PBEsol run on RhIrMg4Ge2(11-20) surface in P-6m2, hexagonal, t_film = 4.3 Å finished: E_vac − E_F = 3.87 eV